Simulation summary

1. GaAs (space group F-43m), interstitial H at the Ga core of the perfect 60° dislocation, Burgers vector 1/2⟨110⟩, line along ⟨110⟩, glide plane (111), core structure: glide set, with a 5/7 ring and a single period, one defect per 16.0 Å of line: HSE06 on r2SCAN geometries (remark: not checked against measurements; includes the potential of a charged line, which depends on the cell) transition level above the bulk valence band (+1/-1, at the core) 0.39 eV
2. GaP (space group F-43m), interstitial Zn at the Ga core of the Lomer edge dislocation, Burgers vector 1/2⟨110⟩, line along ⟨110⟩, glide plane (001), core structure: 5/7 ring, one defect per 15.4 Å of line: DFT-r2SCAN (remark: not checked against measurements; the crystal between the cell's cores is strongly sheared) transition level above the bulk valence band (+2/0, at the core) 0.76 eV, transition level above the bulk valence band (+2/0, in the bulk) 0.95 eV
3. aluminum arsenide (space group F-43m), As_Al at the Al core of the 90° Shockley partial dislocation, Burgers vector 1/6⟨112⟩, line along ⟨110⟩, glide plane (111), core structure: glide set, with the double-period reconstruction, one defect per 16.1 Å of line: HSE06 on r2SCAN geometries (remark: not checked against measurements; includes the potential of a charged line, which depends on the cell) transition level above the bulk valence band (+2/+1, at the core) 1.21 eV, transition level above the bulk valence band (+1/0, at the core) 1.52 eV
4. silicon carbide (space group F-43m), In_Si at the C core of the 90° Shockley partial dislocation, Burgers vector 1/6⟨112⟩, line along ⟨110⟩, glide plane (111), core structure: glide set, with the double-period reconstruction, one defect per 12.3 Å of line: DFT-r2SCAN (remark: not checked against measurements) transition level above the bulk valence band (0/-1, in the bulk) 0.29 eV